At the r²SCAN+rVV10 level, monoclinic (P21/c) ZrO2 with Sc on 6.25% of the cation sites and Cl on 3.12% of the anion sites (stress-free, one quasi-random Zr30Sc2O62Cl2 cell) shows an effective number of nearest neighbors of Sc of 6.1, an average bond distance of Sc to its bonded neighbors of 2.145 Å, an effective number of nearest neighbors of Zr of 6.6, an average bond distance of Zr to its bonded neighbors of 2.147 Å, an effective number of nearest neighbors of O of 3.4 and an average bond distance of O to its bonded neighbors of 2.145 Å.